Calculated properties

Mo(110) bearing 3.6 terrace F per nm², etch step *MoF3 + *F → MoF4(g) (the Mo is an adatom, and takes F from the terrace), 1.12 nm² cell / r2SCAN+rVV10 (remark: not checked against measurements; a structure isn't fully relaxed) / activation barrier 0.45 eV / reverse barrier (from the adsorbed products) 0.26 eV
Si(100)-2×1 with the dangling bond of every dimer atom saturated by one H, etch step (*Si)SiH3 → *SiH + SiH2(g) (SiH2 leaving; once the site has reacted with 2 H2), 1.18 nm² cell / RPBE//r2SCAN+rVV10 (remark: r2SCAN+rVV10 missed its lab check on barriers; a lower path may exist; the products lie above the transition state; the saddle covers only part of the step) / activation barrier 1.53 eV / overall barrier (largest rise from any state to a later one, desorption included) 2.02 eV
fluorinated monoclinic HfO2(001), with 7.6 bridging F per nm², etch step HF(g) → F (on 1 Hf) + H (on 1 O) (HF splitting its H-F bond, starting over Hf and O), 1.06 nm² cell / r2SCAN+rVV10 (remark: not checked against measurements; no saddle was found; the surface is metastable, as it has a lower form) / activation barrier (from the start of the path) 0.00 eV
α-cristobalite SiO2(101) with 4.9 NH2 per nm², reaction N-H* + Sn(NMe2)4 → N-Sn(NMe2)3* + HNMe2 (first ligand exchange), 1.63 nm² cell / HSE06-D3(BJ)//r2SCAN+rVV10 (remark: r2SCAN+rVV10 missed its lab check on barriers; the surface is metastable, as it has a lower form) / activation barrier (from the adsorbed state) 0.73 eV / transition-state energy (relative to the separated reactants) -0.21 eV / reverse barrier (from the adsorbed products) 0.50 eV / overall barrier (largest rise from any state to a later one, desorption included) 0.73 eV
beta-Si<sub>3</sub>N<sub>4</sub> (0001) with 6.0 OH and 6.0 NH groups per nm², reaction OH* + EtOH → OEt* + H2O (EtOH = ethanol), 1.50 nm² cell / HSE06-D3(BJ)//r2SCAN+rVV10 (remark: r2SCAN+rVV10 missed its lab check on barriers; the slab has a lower form) / activation barrier (from the adsorbed state) 2.24 eV / transition-state energy (relative to the separated reactants) 1.50 eV
bare (110) surface of rutile TiO<sub>2</sub>, etch step Cl2(g) → Cl (on 1 O) + Cl (on 1 Ti) (Cl2 breaking its Cl-Cl bond), 1.15 nm² cell / r2SCAN+rVV10 (remark: not checked against measurements; sensitive to the slab's thickness) / activation barrier (from the adsorbed state) 0.62 eV / transition-state energy (relative to the separated reactants) 0.04 eV / reverse barrier 0.78 eV / overall barrier (largest rise from any state to a later one) 0.62 eV
clean (110) facet of W, reaction Si(nBu)(OH)3 → Si(nBu)(OH)2* + OH* (Si(nBu)(OH)3 = butyltrihydroxysilane), 1.13 nm² cell / rev-vdW-DF2//r2SCAN+rVV10 (remark: r2SCAN+rVV10 missed its lab check on barriers; the adsorbed molecule has a nearly broken bond) / activation barrier (from the adsorbed state) 0.18 eV
otherwise H-covered Si(001)-2×1, reaction Ge2H5* → GeH* + GeH4(g) (elimination from an adsorbed fragment; the group's GeH3 leaves with one of its own H atoms) at the two atoms of one dimer (Ge-Ge2H5 and Ge-H), 2.36 nm² cell / HSE06-D3(BJ)//r2SCAN+rVV10 (remark: not checked against measurements; the saddle covers only part of the step) / activation barrier (from the start of the path) 1.54 eV / reverse barrier (from an intermediate) 0.18 eV / overall barrier (largest rise from any state to a later one, desorption included) 1.74 eV
p(2×2) asymmetric-dimer structure of clean Ge(100), reaction SiH2Cl2 → SiH2Cl* + Cl*, 1.28 nm² cell / r2SCAN+rVV10 (remark: this method missed its lab check on barriers; a lower path may exist) / activation barrier (from the adsorbed state) 0.30 eV / transition-state energy (relative to the separated reactants) -0.21 eV
Si(001)-(2×1), bare except at the reaction site, reaction H* + H* → H2(g) (recombinative desorption) at the two atoms of one dimer (Si-H and Sn-H), 2.36 nm² cell / rev-vdW-DF2//r2SCAN+rVV10 (remark: r2SCAN+rVV10 missed its lab check on barriers; the surface rearranged as it relaxed) / activation barrier 1.38 eV / reverse barrier (from the adsorbed products) 0.49 eV
clean GaN(000-1)-(2×2) surface with Ga adatoms, reaction CH4(g) → CH3* + H* (dissociative adsorption; CH3 goes to the Ga adatom and H to the N rest atom) at an adatom and the nearest rest atom (bare Ga and bare N), 1.05 nm² cell / rev-vdW-DF2//r2SCAN+rVV10 (remark: r2SCAN+rVV10 missed its lab check on barriers) / activation barrier (from the adsorbed state) 0.96 eV / transition-state energy (relative to the separated reactants) 0.83 eV / reverse barrier 3.15 eV / overall barrier (largest rise from any state to a later one) 0.96 eV